Simulation summary

compound, case, functional, remark, result
pristine (100) face of MgO, "ordered monolayer of the phosphonic acid C12H27O3P (R-PO(OH)2 → RPO3H* + H*, R = dodecyl, H* on a surface anion), coverage 3.25 molecules nm⁻², 2 per surface cell", rev-vdW-DF2, this kind of calculation missed its lab check, "height of the monolayer's topmost atom above that of the uncoated surface, excluding hydrogen atoms 12.5 Å"
"bare tetragonal SrTiO3(001), SrO-ended", "ordered monolayer of C6H6O (R-OH → RO* + H*, R = phenyl, H* on a surface anion), coverage 3.3 molecules nm⁻², 1 per surface cell", optB88-vdW on rev-vdW-DF2 geometries, this kind of calculation missed its lab check; such changes were mostly too negative, "work function shift ΔΦ on coating (vacuum-level step, excluding band bending) 2.14 eV"